Calculated properties

crystal & case & method & remark & result \\
\hline
amorphous HfO2 layer between (001)-oriented TiN electrodes with an additional 5.2 oxygen atoms per square nanometre & N atom (bonded to 1 N at 1.34 Å and 3 Ti at 1.95 to 2.03 Å; 2.7 Å from the defect's centre; in the electrode's outer plane) at interstitial O (2.3 Å into the electrode from the electrode's outer plane) in a stack & PBEsol ΔSCF on r2SCAN geometries & atoms' shifts narrowly missed their lab check; one small model of the interface; the stack has a lower, rebuilt form; includes a wider rearrangement of the stack & N 1s core-electron binding energy (CEBE) from the Fermi level, with one-line calibration to experiment 397.54 eV; EB(N 1s) − mean EB(N 1s, defect-free electrode interior) 0.04 eV; initial-state contribution to the N 1s core-level shift relative to the mean line position inside the electrode without the defect -0.24 eV; N 1s final-state shift vs. the mean peak position in the electrode interior in the absence of the defect 0.28 eV \\
α-cristobalite SiO2(101) slab with single (Q3) silanols at a coverage of 4.9 nm⁻² & N atom (in C9H27N3Sn; bonded to H, 2 C and Sn) of reacted Sn(iPr)(NMe2)3 (turned into C9H27N3Sn (with H2 from the slab, on O)), θ = 0.61 nm⁻² & HSE06 ΔSCF on r2SCAN+rVV10 geometries & its lab check passed, but had no case like this; other products may be lower & N 1s core-level binding energy (CLBE, from the surface's pre-adsorption vacuum level, aligned to one measured peak) 406.38 eV \\
β-Si3N4(0001) slab terminated by 6.0 NH2 and 6.0 NH per square nanometer of surface & surface N atom (bonded to 2 H, and to Mo of the adsorbate; donating 2 H bonds to N; 1.0 Å above the adsorbate-free surface's top heavy atom) beside reacted MoF6 (split into F5H2MoN (with NH2 from the slab, with no bond to the surface) and F (on Si)), θ = 0.67 nm⁻² & r2SCAN ΔSCF on r2SCAN+rVV10 geometries & its lab check passed, but had no case like this; other products may be lower; less sure, as electrons probably drifted into a level that the hole pulls down & N 1s core-level binding energy (CLBE, from the surface's pre-adsorption vacuum level, aligned to one measured peak) 402.08 eV; nitrogen 1s core-electron binding energy shift (ΔCEBE) from the same level in the substrate 1.66 eV; N 1s final-state shift vs. the substrate line -0.17 eV \\
Ru(0001) slab with an ordered (2×2) overlayer of O adatoms in threefold hcp positions (¼ monolayer) & N atom (bonded to 2 C and Hf; one of 2 alike) of intact adsorbed Hf(NMe2)4, θ = 0.99 nm⁻² & PBEsol ΔSCF on r2SCAN+rVV10 geometries & its lab check passed, but had no case like this & N 1s core-level binding energy (CLBE, Fermi-level reference, aligned to one measured peak) 397.75 eV \\